1. CH3F adsorbed on Rh(211): detailed balance with unit sticking on r2SCAN+rVV10//rev-vdW-DF2 (remark: the same calculation in rev-vdW-DF2 missed its lab check on binding energies; the slab's lower magnetic state isn't used) common logarithm of the desorption rate coefficient k_des in s⁻¹ at 200 °C 9.7, common logarithm of the desorption rate coefficient k_des in s⁻¹ at 300 °C 10.4, common logarithm of the desorption rate coefficient k_des in s⁻¹ at 400 °C 10.9
2. amorphous phase of In-Ga-Zn-O with 2:2:1 cation stoichiometry, Zn atom (bonded to 4 O at 1.87 to 2.03 Å), pristine, quenched model 1: r2SCAN (remark: such values missed their lab check; a learned potential made the glass) electric quadrupole interaction constant C_Q(⁶⁷Zn) -28.9 MHz, EFG asymmetry parameter η 0.63
3. amorphous phase of In-Ga-Zn-O with 3:1:1 cation stoichiometry, Ga atom (bonded to 4 O; 3.21 Å from the defect) at an O vacancy (charge 0; the missing O was bonded to 2 In and 2 Zn; nearest metals In at 1.7 Å, Zn at 2.1 Å, In at 2.2 Å, Zn at 2.6 Å and Ga at 3.2 Å): r2SCAN (remark: such values missed their lab check; a learned potential made the glass; the sign means little, as η is near 1) ⁷¹Ga NMR quadrupolar coupling parameter C_Q 9.5 MHz, EFG asymmetry parameter η 0.94
4. t-Hf0.5Zr0.5O2 (112) slab in vacuum (P42/nmc, 8 cation layers), Miller indices referred to a 3.6 × 3.6 × 5.2 Å cell, alternating Hf and Zr planes, 1 H2O adsorbed per 37 Å² cell on each surface: r2SCAN on r2SCAN+rVV10 geometries (remark: not checked against measurements; it may have no barrier to the lower form; only metastable) E_form from bulk monoclinic P21/c and free molecular H2O at 0 K 308.9 meV per cation
5. clean MgO(100) surface, surface Mg atom (bonded to 5 O, and to N of the adsorbate; level with the adsorbate-free surface's top heavy atom) beside intact adsorbed trisilylamine, surface coverage 0.71 nm⁻²: HSE06 ΔSCF on r2SCAN+rVV10 geometries (remark: its lab check passed, but had no case like this; its calibration, in a metal, may not carry over; at best metastable, as a reacted form is lower) Mg 2p3/2 binding energy (referenced to the vacuum level of the adsorbate-free surface, calibrated to one measured line) 53.78 eV
6. an isolated pair of neutral N and Au atoms, lowest electronic state found, classical scattering by the repulsive part of the potential, by centre-of-mass energy: scalar-relativistic PBE0 (remark: not checked against measurements) elastic momentum-transfer cross section Qm at 100 eV 2.83 Å², elastic momentum-transfer cross section Qm at 300 eV 1.74 Å², elastic momentum-transfer cross section Qm at 1000 eV 0.909 Å², elastic momentum-transfer cross section Qm at 3000 eV 0.434 Å²
7. a single Co adatom on one layer of pseudomorphic Pd on Ru(0001): RPBE (remark: not checked against measurements; the added element's arrangement is assumed) hopping diffusion barrier E_hop along the lowest-barrier direction 0.065 eV
8. B31 NiSi, Sb(Si) center: PBEsol (remark: not checked against measurements) defect relaxation volume 10.0 Å3, dE_f/dε for biaxial strain in the (001) plane, tension positive -146 meV/%, formation energy change per unit tensile strain under [100] uniaxial stress -38 meV/%